Simulation summary

PBEsol run on La-Cu-Al-Ga compound La2Cu2AlGa5 (Amm2) finished: formation energy = -0.6 eV atom⁻¹
r2SCAN run on Ba-Ca-Au compound BaCa2Au2 (I4/mmm) finished: formation energy = -0.6 eV atom⁻¹
AM05 run on magnesium vanadium germanide (MgVGe) (P4/nmm) (remark: doubtful: it includes the strain energy of another functional's geometry) finished: formation energy = -0.2 eV atom⁻¹
LDA run on Cd2As2O7 (P-1) (remark: doubtful: it includes the strain energy of another functional's geometry) finished: formation energy = -1.4 eV atom⁻¹